Computed values

compound; space group; case; method; remark; result; measured
Pd7SnP2(110) surface; Fmmm, No. 69; 5.9 Å slab; PBEsol; -; density of states within about 0.2 eV of the Fermi level 0.459 states/eV per atom; -
TiBiSe2(11-20) surface; P-6m2, No. 187; 7.0 Å slab; r2SCAN; -; calculated band gap 0.00 eV; -
TaGaOBr2Cl2; P1, No. 1; -; r²SCAN+rVV10; doubtful; mean electron mass 0.93 electron masses; -
Ag2GeS3; Cmc21; Br substituting for S (next to 1 Ge), 1 in 24; LDA; doubtful: it includes the strain energy of another functional's geometry; substitution energy 0.25 eV; -
Ca2MnSbO6; P21/m; -; r²SCAN-L; not the ground state; largest spin moment on one atom 3.623 μB; -
Ba2Mg4In3Ga; C222, No. 21; point defect Zn_In (4-fold site), on 1 of 9 sublattice sites; r2SCAN; -; density of states within about 0.4 eV of the Fermi level 0.562 states/eV per atom; -
zircon (ZrSiO4); -; -; PBEsol; -; "lattice constant a 6.618 Å; lattice constant c 5.986 Å"; a = 6.604, c = 5.979 Å (zircon, synthetic)
Ti3WAl2C2(11-20) surface; P3m1, No. 156; 4.5 Å slab; MACE-MPA-0 (machine-learned potential); -; surface energy 2.44 J/m²; -
SnGeBi2Se5(010) surface; Cm, No. 8; 11.6 Å slab; LDA; doubtful: it includes the strain energy of another functional's geometry; surface energy 0.27 J/m²; -
Zr3Zn3N; Fd-3m; -; r²SCAN+SOC; doubtful: it includes the strain energy of another functional's geometry; energy of formation -0.85 eV per atom; -
CaZnO2; P3121; -; r2SCAN; -; calculated smallest direct gap 2.927 eV; -
AgNCO; P21/m, No. 11; sheet, 3 layers thick; LDA; -; ionization potential 7.59 eV; -
Mg2Zn5O7; Immm; -; r²SCANh; -; "calculated widest gap near the Fermi level 3.181 eV; calculated gap between filled and empty levels 3.181 eV"; -
RuCo2Ni2(100) surface; C2/m, No. 12; 7.2 Å slab; AM05; -; "density of states within about 0.2 eV of the Fermi level 1.708 states/eV per atom; spin polarisation near the Fermi level -34.11 %; largest spin moment on one atom 1.514 μB"; -
Y5CS5(100) surface; C2/m, No. 12; 5.7 Å slab; HSE12; -; density of states within about 0.2 eV of the Fermi level 0.164 states/eV per atom; -
ScZr5Ru4; P4/mmm, No. 123; point defect Hf_Zr (site 3 of 3), on 1 of 20 sublattice sites; r2SCAN; -; density of states within about 0.4 eV of the Fermi level 0.710 states/eV per atom; -
Y5SiSe5(100) surface; C2/m, No. 12; 6.1 Å slab; PBEsol; -; calculated band gap 0.00 eV; -
Mg3Pt3Zn2; P63/mcm, No. 193; point defect Al_Zn, on 1 of 8 sublattice sites; HSE06; doubtful; substitution energy -0.74 eV; -
Cd2Zn2Se3Te; Cm, No. 8; -; mBEEF; -; "calculated widest gap near the Fermi level 1.261 eV; calculated gap between filled and empty levels 1.261 eV"; -
Ta5NbCd4; Cmmm, No. 65; -; r2SCAN; -; volume 19.2 Å³ per atom; -
InAl2P2As(010) surface; Cm, No. 8; 4.0 Å slab; HSE06; -; calculated smallest direct gap 2.917 eV; -
Ba3SrIn2Ga2O10; P1; -; MACE-MPA-0 (machine-learned potential); -; "shear modulus (Hill average) 44.70 GPa; Young's modulus (Hill average) 115.5 GPa; highest zone-centre vibration of the computed cell 681.6 cm⁻¹; energy of mixing from Ba2InGaO5 and Sr2InGaO5 in the Ima2 structure 2.990 meV/atom; Poisson's ratio (Hill average) 0.292; longitudinal speed of sound in a polycrystal 5.095 km/s"; -
InCu3Au4Sn4; C2/m; (100) surface, 6.6 Å film; r2SCAN; -; surface energy 0.66 J/m²; -
HgZn2SSe2; I-4m2; neutral Hg-on-Se antisite, 30-atom cell; r2SCAN; -; "calculated widest gap near the Fermi level 0.618 eV; calculated gap between filled and empty levels 0.618 eV"; -